Crystal & Symmetry & Functional & Result \\
\hline
SrKP & Pnma, #62 & r2SCAN+rVV10 & energy of formation -0.90 eV/atom \\
WCaSrBaO$_{6}$ & F-43m, #216 & r2SCAN with spin–orbit coupling & valence spin splitting 0.00 meV; conduction spin splitting 0.00 meV \\
CrSeBr & Pmmn & r2SCAN+rVV10 & energy of formation -0.94 eV/atom \\
C$_{26}$H$_{32}$N$_{10}$NiS$_{2}$ & P-1, #2 & r2SCAN+rVV10 & electron density of states mass 7.9 m_e; effective density of conduction states at 300 K 5.5e+20 per cm³; distance to the next conduction band of its spin 0.16 eV; distance to the conduction bottom of the other spin 0.32 eV; hole density of states mass 9.3 m_e; effective density of valence states at 300 K 7.2e+20 per cm³ \\
Ta$_{6}$BaO$_{16}$ & Amm2, #38 & r2SCAN meta-GGA & hole mass (along a) 1.3 m_e; hole mass (along c) 3.5 m_e; hole mass (along b) 12 m_e \\
Al$_{4}$Rh$_{3}$Co & P4/mmm, #123 & r2SCAN meta-GGA & bulk modulus 206 GPa \\
PdBa$_{3}$ & Imm2, #44 & r2SCAN+rVV10 & mean Bader charge (Ba) 0.61 e; mean Bader charge (Pd) -1.83 e \\
Pd6Al2B & Fm-3m & r2SCAN meta-GGA & unscreened plasma energy of free electrons 4.13 eV; lowest plasmon 14.75 eV; plasmonic quality −ε1/ε2 at 633 nm 0.55; sunlight absorbed by an opaque piece 38 %; daylight through a 10 nm film 23 %; mean interband ε2 from 800 to 2500 nm 33 \\